Calculated properties

Calculations on a (10-10) slab of D019 Fe3Ge [No. 194] (8.8 Å thick film) with PBEsol yield a net moment of 1.52 μB per atom.
With BEEF-vdW, we obtain for MnPt2Cu6 [No. 12] (remark: not the ground state) a net moment of 0.43 μB per atom.
Calculations on Ir3RhCo4 [No. 160] with LDA yield a net moment of 0.81 μB per atom.
With HSE06, we obtain for the (10-11) surface of CoAs2O6 [P-31m] (12.1 Å film) (remark: not the ground state) a net moment of 0.33 μB per atom.